First-principles data

## Bi2Se2S(0001) (R-3m, No. 166), against: InP
r²SCAN+rVV10 results
semilocal ionisation potential IP = E_vac − E_V: 5.59 eV
electron affinity (semilocal DFT): 5.15 eV